Computed values

1. AlPdMg (#62): r2SCAN Pd 4d partial density of states at the Fermi level per eV per Pd atom 0.14, Al 3p partial density of states at the Fermi level per eV per Al atom 0.49
2. AlCrMn<sub>2</sub> (#225): r2SCAN average Bader volume per Mn atom 15.1 Å3, average Bader volume per Cr atom 14.1 Å3, average Bader volume per Al atom 13.6 Å3